With r2SCAN, we obtain for triclinic AuLi2KO2 in P1 (remark: doubtful: it includes the strain energy of another functional's geometry) an energy relative to the I4mm order of 44.63 meV/atom.
Calculations on Pb2ZrTiO6 in P4mm (P4mm order with 33% unlike pairs) with r2SCAN+rVV10 (remark: doubtful: it relaxed to a cell whose proportions differ from the given one's by over 8%) yield an energy relative to the I4mm order of 6.367 meV/atom.
With r2SCAN, we obtain for orthorhombic CuLaSrO4 in Cmmm an energy relative to the I4mm order of -2.607 meV/atom.